Calculated properties

Calculations on Fe$_8$Nb$_3$Y (P3m1, #156) with r2SCAN yield a shear modulus of 80 GPa and a Young's modulus of 202 GPa. With PBEsol, we obtain for HfTiMn3SiH3 (No. 186) a shear modulus of 95 GPa and a Young's modulus of 244 GPa. Calculations on Co$_2$Sr$_3$O$_6$ (Cmce, #64) with r2SCAN+U yield a shear modulus of 60 GPa and a Young's modulus of 152 GPa. With r2SCAN, we obtain for Pt2CoGa (I4/mmm) a shear modulus of 82 GPa and a Young's modulus of 217 GPa.